With DFT-PBEsol, we obtain for a substitutional Bi impurity at the Pb site (site 2 of 3) in orthorhombic Pb4SeTe3 [No. 47] (1 of 16 replaced) (remark: doubtful) a ΔE_sub of 0.6 eV.

Calculations on a substitutional Fe impurity at the Si site in hexagonal silicon dioxide (SiO2) [No. 182] (1 of 12 replaced) with hybrid DFT (HSE06) (remark: doubtful) yield a calculated widest gap in the density of states around EF of 2.877 eV. In experiments on undoped SiO2 (phase not stated), the band gap is 8.6 eV.